Calculated properties

formula; system; functional; remark; specific resistance for spin-up electrons [fΩ m²]; spin-down resistance-area product [fΩ m²]
Mn-doped Σ13 (510)[001] symmetric tilt GB in fcc Cu; solute in place of Cu, solute density per area 3.07 nm⁻²; r2SCAN + Landauer transport; "this method missed its lab check on pure metals' clean boundaries; what a magnetic solute adds depends strongly on the functional; may not be converged"; 0.236; 0.364
Co substituting for Al at the Σ3 (112)[1-10] symmetric tilt grain boundary in CsCl-type NiAl; 4.98 at/nm² of solute; PBEsol + Landauer transport; "the same calculation in r2SCAN missed its lab check on pure metals' clean boundaries; the solute changed the boundary's structure; the functionals differ widely on the added resistance; what a magnetic solute adds depends strongly on the functional; the functionals differ on the solute's moment; may not be converged; its magnetic state is unsure"; 1.27; 1.63
Mn at the Σ3 (111)[1-10] symmetric tilt grain boundary (coherent twin) in fcc Rh; substituting for Rh, 5.33 solute atoms per nm²; r2SCAN + Landauer transport; "this method missed its lab check on pure metals' clean boundaries; what a magnetic solute adds depends strongly on the functional; may not be converged"; 0.562; 0.772
the Σ75 (7-51)[11-2] symmetric tilt grain boundary in CsCl-type RuAl; -; r2SCAN + Landauer transport; this method missed its lab check on pure metals' clean boundaries; 2.34; 2.07